Computed values

compound	space group	case	theory	remark	result
ZrSiO4	I41/amd	Ta on Si's site	DD-RSH-CAM	a further charge may be stable; this method missed its lab check	most positive stable charge state 1 e
CH2CH2OH on F-precovered Ru(0001) (11.8 F/nm²)	-	supercell area of 1.02 nm²	rev-vdW-DF2	-	smallest bond length between C of the adsorbate and Ru of the surface 2.15 Å; smallest bond length between O of the adsorbate and Ru of the surface 2.08 Å; intra-adsorbate C–H bond length 1.10 Å; adsorbate C–C bond length 1.51 Å; intra-adsorbate C–O bond length 1.46 Å; intra-adsorbate O–H bond length 1.00 Å